Calculated properties

| Crystal | Space group | Method | Incompressibility [GPa] | measured |
|---|---|---|---|---|
| V3W3B4 | Amm2 | DFT (r2SCAN) | 318 | - |
| niobium | #66 | DFT (r2SCAN) | 170 | Nb (bcc, Im-3m): bulk modulus 170.3 GPa (polycrystal, 298 K) |
| LaRuRhP2 | #119 | DFT (r2SCAN) | 130 | - |
| MgNi5As2 | #71 | DFT (r2SCAN) | 148 | - |
| TaNi7P2 | #139 | DFT (r2SCAN) | 215 | - |
| Y4Sb2AsS | #10 | r2SCAN+rVV10 | 76 | - |
| GdMgIn | #189 | DFT (r2SCAN) | 56 | - |
| Ge3Se4 | C2/m | DFT (r2SCAN) | 51 | - |
| ZrMo3B2C2 | Amm2 | DFT (r2SCAN) | 290 | - |
| ScHfPd2 | #123 | DFT (r2SCAN) | 141 | - |
| Sr2PdCu4Sb3 | #115 | DFT (r2SCAN) | 75 | - |
| SbO2F | Pnna | DFT (r2SCAN) | 62 | - |